When MgBe$_3$TiB$_3$P$_3$O$_{18}$ [P-6c2] is calculated with r2SCAN, quasi-harmonic to first order, the α$_V$/3 at 300 K (r2SCAN) is 0.5 ppm/°C, the r²SCAN mean coefficient of linear thermal expansion (CLTE) between 300 and 1000 K is 2.5 ppm/°C, the mode-averaged Grüneisen parameter at 300 K calculated with the r²SCAN functional is 0.12, the (∂P/∂T)_V at 300 K (r2SCAN) is 0.28 MPa/K, the r2SCAN a-axis CTE at 300 K is 0.8 ppm/°C and the coefficient of thermal expansion α$_b$ in the b direction at 300 K calculated with r2SCAN is 0.8 ppm/°C. When Gd$_2$MgO$_4$ [P-3m1] is calculated with DFT-r2SCAN, the average volume per atom is 13.4 Å^3/atom.